Task: estimate the r²SCAN result for Ga substituting for C (site 2 of 2) in Si7C (space group Cm) (1 in 4).
Answer: density of states within about 0.4 eV of the Fermi level 0.130 states/eV per atom

Q: What does r2SCAN+SOC give for In2PPt8 (space group P4/mmm)?
A: The density of states within about 0.4 eV of the Fermi level is 0.423 states/eV per atom.

Q: What does r²SCAN give for C6Nb3Ru4Ta (space group P1)?
A: The density of states within about 0.4 eV of the Fermi level is 0.378 states/eV per atom and the energy of mixing from Ru2Ta2C3 and Ru2Nb2C3 in the C2/m structure is -0.459 meV/atom.

Q: What does r2SCAN+rVV10 give for substitutional cobalt on the nickel site in Ni4P4Ti5 (space group P-1) (1 in every 8 substituted)?
A: The density of states within about 0.4 eV of the Fermi level is 0.661 states/eV per atom.

Task: estimate the mBEEF result for Sb2ScY (space group P-3m1) (remark: doubtful).
Answer: density of states within about 0.4 eV of the Fermi level 0.182 states/eV per atom

Task: estimate the HSE06 result for a neutral carbon-site vacancy (site 2 of 3) in C3Ta4V2 (space group P3m1) (36-atom supercell).
Answer: density of states within about 0.4 eV of the Fermi level 0.345 states/eV per atom

Task: estimate the r²SCAN result for substitutional tungsten on the titanium site in IrTi3Zr2 (space group R-3m) (1 in every 12 substituted).
Answer: density of states within about 0.4 eV of the Fermi level 1.065 states/eV per atom

Task: estimate the rMS-RPBEl result for a neutral Pd vacancy (site 2 of 5) in CrPd14Te (space group P4/mmm) (32-atom cell).
Answer: density of states within about 0.4 eV of the Fermi level 1.215 states/eV per atom, spin polarisation near the Fermi level 18.37 % and largest spin moment on one atom 3.376 μB

Task: estimate the LDA result for Sc substituting for Ti in Ti3Ir2Sn3 (space group P-62m) (1 in 9).
Answer: density of states within about 0.4 eV of the Fermi level 0.731 states/eV per atom

Task: estimate the r²SCAN result for Pt3SeTe5 (space group P31m).
Answer: density of states within about 0.4 eV of the Fermi level 0.338 states/eV per atom

Task: estimate the GGA-PBEsol result for Si2Ti3 (space group P4/mbm).
Answer: density of states within about 0.4 eV of the Fermi level 0.785 states/eV per atom

Task: estimate the HSE06 result for Mo4Nb2W (space group R3m).
Answer: density of states within about 0.4 eV of the Fermi level 0.399 states/eV per atom

Task: estimate the r2SCAN+SOC result for a neutral silicon-site vacancy (site 3 of 4) in CGe7Si4 (space group Cm) (36-atom supercell).
Answer: density of states within about 0.4 eV of the Fermi level 0.143 states/eV per atom

Task: estimate the HISS result for substitutional antimony on the tin site (next to 4 Ag, 2 Cu and 8 Ni) in AgCu3Ni8Sn4 (space group P4/mmm) (1 in every 8 substituted).
Answer: density of states within about 0.4 eV of the Fermi level 0.313 states/eV per atom

Task: estimate the HSE06 result for a neutral H interstitial in Sc3Si5 (space group P1) (32-atom cell).
Answer: density of states within about 0.4 eV of the Fermi level 0.235 states/eV per atom

Task: estimate the GGA-PBEsol result for Ag2Ir2Ni5Pt7 (space group I-42m) (remark: doubtful).
Answer: density of states within about 0.4 eV of the Fermi level 1.417 states/eV per atom and largest spin moment on one atom 0.385 μB